First-principles data

monoclinic ordered Ta0.5Nb0.5Pd2 (space group C2/m); WC (remark: doubtful: it includes the strain energy of another functional's geometry); ΔE_mix vs. Immm TaPd2 and Immm NbPd2 0.592 meV per atom